Calculated properties

Nb2CN (R-3m), under biaxial strain of -1.5% in the (10-10) plane by DFT-PBEsol => relative change in the (10-10) interplanar spacing 1.097 %
Hg5S4Se (Imm2) by SevenNet-0+D3(BJ) (machine-learned potential) => E_f -0.20 eV atom⁻¹